PET-OMat-S (machine-learned potential) gives CuHf2P3 (P-4m2) (remark: without LO-TO splitting) a top zone-centre optical mode of 305 cm⁻¹.
r²SCAN predicts that Cu₃RhMg₄ (P4/mmm, no. 123) has a room-temperature resistivity of 8.1 μΩ cm.